DFT-HSE06 gives triclinic Mn2AsPSe8 (space group No. 2) a magnetic moment per atom of 0.40 Bohr magnetons per atom.